trigonal CSi₃ in P3m1, uniaxial [0001] strain of +1% | TPSS | density of electronic states g(E) within roughly 0.2 eV on either side of the Fermi level: 0.229 states/eV per atom | mean magnitude of the group velocity on the Fermi surface: 5.374 10⁵ m/s | E(ε) − E(0): 1.255 meV atom⁻¹ | stress along the uniaxial loading direction (positive for tension): 2.708 GPa
Sr2TiCoO6 in P4/mmm, +3% uniaxial strain along [001] | PBEsol | density of electronic states g(E) within roughly 0.2 eV on either side of the Fermi level: 0.488 states/eV per atom | spin polarization P close to the Fermi level: -89.17 % | stress along the uniaxial loading direction (positive for tension): 5.816 GPa
Cu2ZrP2 in P-3m1, +1.6% biaxial strain in the (0001) plane | PBE | density of electronic states g(E) within roughly 0.2 eV on either side of the Fermi level: 0.134 states/eV per atom | E(ε) − E(0): 6.005 meV atom⁻¹ | half-trace of the in-plane stress tensor (compression negative): 3.917 GPa
PdIr3Si2 in P-3m1, at 3 GPa | PBE | density of electronic states g(E) within roughly 0.2 eV on either side of the Fermi level: 0.611 states/eV per atom
orthorhombic CuAl₃ in Cmmm | PBEsol | density of electronic states g(E) within roughly 0.2 eV on either side of the Fermi level: 0.344 states/eV per atom
monoclinic TaNbO₂S₂ in Cm | rev-vdW-DF2 | density of electronic states g(E) within roughly 0.2 eV on either side of the Fermi level: 0.434 states/eV per atom
β1-PdZn, uniaxial [001] strain of +1.6% | rVV10 | density of electronic states g(E) within roughly 0.2 eV on either side of the Fermi level: 0.223 states/eV per atom | mean magnitude of the group velocity on the Fermi surface: 11.19 10⁵ m/s | E(ε) − E(0): 0.758 meV atom⁻¹ | stress along the uniaxial loading direction (positive for tension): 1.180 GPa
orthorhombic HfVSi₄ in Amm2, under +2.25% shear between [100] and [010] | PBE | density of electronic states g(E) within roughly 0.2 eV on either side of the Fermi level: 0.606 states/eV per atom | E(ε) − E(0): 2.280 meV atom⁻¹ | stress in shear: 2.217 GPa